CoV [Pm-3m]
functional: LDA
local orbital moment on the most magnetic species: 0.038 μB

CrRh$_3$ [Pm-3m], +2% isotropic strain within the (001) plane
functional: LDA
local orbital moment on the most magnetic species: -0.009 μB
strain energy E$_s$: 15.46 meV/atom
average in-plane normal stress (+ tensile, − compressive): 9.200 GPa

Fe$_3$B$_2$ [P4/mbm]
functional: PBEsol
local orbital moment on the most magnetic species: 0.036 μB
Poisson's ratio (Voigt–Reuss–Hill average): 0.273
longitudinal acoustic velocity (polycrystalline average): 7.689 km/s
shear sound speed (polycrystalline): 4.297 km/s
θ$_D$ from the mean sound velocity: 701.3 K

Cr2Ru3Ga [P4/mmm]
functional: PBEsol
local orbital moment on the most magnetic species: 0.018 μB
Poisson's ratio (Voigt–Reuss–Hill average): 0.308
longitudinal acoustic velocity (polycrystalline average): 6.175 km/s
shear sound speed (polycrystalline): 3.255 km/s
θ$_D$ from the mean sound velocity: 462.1 K

FeCoPd6 [P4/mmm]
functional: rVV10
local orbital moment on the most magnetic species: 0.084 μB
Poisson's ratio (Voigt–Reuss–Hill average): 0.331
longitudinal acoustic velocity (polycrystalline average): 4.854 km/s
shear sound speed (polycrystalline): 2.439 km/s
θ$_D$ from the mean sound velocity: 330.8 K

Fe$_2$Ni$_9$Sn [P4/mmm]
functional: rVV10
local orbital moment on the most magnetic species: 0.066 μB
Poisson's ratio (Voigt–Reuss–Hill average): 0.304
longitudinal acoustic velocity (polycrystalline average): 5.673 km/s
shear sound speed (polycrystalline): 3.008 km/s
θ$_D$ from the mean sound velocity: 437.7 K

Cu3Au-type CrPt$_3$, +1.5% isotropic strain within the (110) plane
functional: PBEsol
local orbital moment on the most magnetic species: 0.163 μB
strain energy E$_s$: 9.003 meV/atom
average in-plane normal stress (+ tensile, − compressive): 6.700 GPa

α′-CoFe, +0.8% [001] uniaxial strain
functional: PBEsol
local orbital moment on the most magnetic species: 0.055 μB
strain energy E$_s$: 0.305 meV/atom
σ$_{uniaxial}$ (tensile > 0): 1.333 GPa

MnCo$_2$Ga$_3$ [P4/mmm]
functional: PBEsol
local orbital moment on the most magnetic species: 0.027 μB
Poisson's ratio (Voigt–Reuss–Hill average): 0.304
longitudinal acoustic velocity (polycrystalline average): 5.617 km/s
shear sound speed (polycrystalline): 2.982 km/s
θ$_D$ from the mean sound velocity: 434.7 K

MnS$_2$ [P6$_3$mc]
functional: rev-vdW-DF2
local orbital moment on the most magnetic species: 0.000 μB
Poisson's ratio (Voigt–Reuss–Hill average): 0.271

D03-ordered Fe$_3$Al, +0.75% [110] uniaxial strain
functional: LDA
local orbital moment on the most magnetic species: 0.039 μB
strain energy E$_s$: 0.471 meV/atom
σ$_{uniaxial}$ (tensile > 0): 1.938 GPa

TaRuCoGa [F-43m]
functional: LDA
local orbital moment on the most magnetic species: 0.027 μB